Simulation summary

* Ag at the Σ9 (221)[1-10] symmetric tilt grain boundary in fcc Cu, dopant on Cu site, 2.61 dopant atoms/nm²: r2SCAN nearest-neighbour Ag–Cu spacing (minimum) 2.46 angstrom, Bader-analysis charge state of the silver solute (negative = electrons gained) -0.09 e, Δδ_n (normal expansion, relative to clean GB) 0.09 angstrom